Calculations on the CoNiSbI (112̄0) surface (P3m1) (d_slab = 7.8 Å) with DFT-PBE yield a calculated VBM–CBM gap of 0.00 eV. Calculations on a sheet of GaTeCl (Pnnm) (1 ML) with PBE+D3(BJ) yield an IP of 6.55 eV. With MACE-MPA-0 (machine-learned potential), we obtain for MgScPtSi (P6₃mc) (remark: without LO-TO splitting) a highest phonon wavenumber at q = 0 (without LO–TO splitting) of 332 cm-1. In experiments on ZnS (cubic, F-43m), the electron affinity is 3.9 eV (298 K). Calculations on the wurtzite ZnS (112̄0) surface (d_slab = 5.8 Å) with DFT-PBE yield an EA of 3.53 eV. With PBE+D3(BJ), we obtain for HfVSe₄ (P2/m) a net magnetic moment μ of 0.19 μB/atom. Calculations on a neutral Ba-on-Sr antisite (next to 4 Ba and 4 Sr) in BaSr3 (Fm-3m) (32-atom cell, Ba-rich) with DFT (r2SCAN) yield an E_form of -0.01 eV. With DFT-PBE, we obtain for the ordered Sc₀.₅Ga₀.₅N (112̄0) surface (R3̄m) (d_slab = 4.6 Å) an EA of 3.54 eV. Calculations on ordered Si₀.₂₅Ge₀.₇₅ (P4̄m2) with GFN1-xTB (tight binding) yield a B0 of 72 GPa. Experiment gives unstrained CsBr (Pm-3m) a band gap of 7.3 eV. Calculations on CsBr (I4/mmm) (-1.5% biaxial strain in the (001) plane) with PBE+D3(BJ) yield a calculated maximum gap around the Fermi energy of 4.278 eV and a calculated HOMO-LUMO energy gap ΔEHL of 4.278 eV. With PET-OMAD-S (machine-learned potential), we obtain for ordered Cd₀.₃Hg₀.₅Zn₀.₂Te (P1) an atomic volume of 33.1 Å³ per atom. As measured, VC (Fm-3m) has a work function of 3.85 eV (298 K). Calculations on the rock salt VC (001) surface (d_slab = 16.6 Å) with DFT-PBE yield a work function of 4.24 eV. With DFT (LDA), we obtain for Ag₃CrO₄Br (P4/nmm) a formation energy from the elements of -1.08 eV atom⁻¹. Calculations on the (100) surface of HfNiSi2 (Pmn21) (7.7 Å film) with DFT-PBE yield a work function of 4.12 eV. With rSCAN, we obtain for the B20-type MnGe (001) surface (d_slab = 7.0 Å) (remark: doubtful: it includes the strain energy of another functional's geometry) a surface energy γ of 1.15 J/m^2. With PW91, we obtain for the AuFeTe₂ (101̄0) surface (P3̄m1) (d_slab = 10.7 Å) (remark: doubtful: it includes the strain energy of another functional's geometry) a surface energy γ of 0.46 J/m^2. With vdW-DF2, we obtain for Si replacing In (Si(In)) (site 1 of 5) in In₅AlSb₆ (P1) (1 out of 10) (remark: doubtful: it includes the strain energy of another functional's geometry) an energy of substitution of 1.08 eV. Calculations on WTa (Ama2) with PET-OMat-S (machine-learned potential) yield an atomic volume of 17.5 Å³ per atom. Calculations on PbSnSSe (R3m) with DFT-PBEsol yield a Hill shear modulus of 32.14 GPa, a Young's modulus (Voigt–Reuss–Hill average) of 80.73 GPa, an elastic stiffness constant C11 of 95.64 GPa, an elastic stiffness constant C12 of 27.83 GPa, an elastic stiffness constant C13 of 41.95 GPa and an elastic stiffness constant C33 of 81.29 GPa. With DFT-PBEsol, we obtain for Al substituting for Si in fluorite-type CoSi2 (Fm-3m) (1 in 16) a D(E) averaged from about 0.4 eV below to about 0.4 eV above EF of 0.397 states/eV per atom. With DFT-PBE, we obtain for Na2BiSbO4 (C2) a B0 of 36 GPa. Calculations on neutral H at an interstitial site (Hᵢ) in Ge₃N₄ (I4̄3d) (28-atom simulation cell) with DFT-PBE yield a maximum change in position of a host atom of 0.117 Å. With DFT (r2SCAN), we obtain for PtNiSi2 (Pmn21) an atomic volume of 13.6 Å³ per atom. Calculations on a (010) film of PbBi (thickness t ≈ 13 Å (ordered-cell indices)) with DFT-PBE yield a D(E) averaged from about 0.2 eV below to about 0.2 eV above EF of 0.516 states/eV per atom. Calculations on the PdNiSi₂ (010) surface (Pmc2₁) (d_slab = 11.9 Å) with DFT-PBE yield a D(E) averaged from about 0.2 eV below to about 0.2 eV above EF of 0.470 states/eV per atom.